Simulation summary

r2SCAN+rVV10 gives dicarbonyl(methylcyclopentadienyl)(nitrosyl)molybdenum adsorbed on clean Co(0001) surface (0.84 nm² cell) a non-dissociative adsorption energy (negative if bound) of -3.25 eV.